Calculated properties

Compound; Symmetry; Case; Method; Density of electronic states g(E) within roughly 0.4 eV on either side of the Fermi level [states/eV per atom]; Spin polarization near EF [%]; net spin magnetic moment per cell [μ_B]; Highest spin moment of any atom [μ_B]
Sr3NbFe2O9; P-3m1; neutral V_Fe defect, 45-atom supercell; DFT-PBEsol; 0.200; -34.60; 15.05; 2.900